Computed values

Task: estimate the r²SCAN+rVV10 with HSE06 band edges result for F on Te's site in KAgHfTe2Se [P21/m] (site 2e at 0.78 0.25 0.06, in the growth that favours it most).
Answer: E_form (E_F at midgap) 1.54 eV

Q: What does r²SCAN+rVV10 with HSE06 band edges give for C on Bi's site in SrMg2Bi2 [P-3m1] (in the growth that favours it most)?
A: The E_form (E_F at midgap) is 2.37 eV.